r2SCAN+rVV10 gives Sr2SbI (P63/mmc) a ΔHf of -1.56 eV atom⁻¹.

r²SCAN predicts that KCoNiAs2 (I-4m2) has a ΔHf of -0.41 eV atom⁻¹.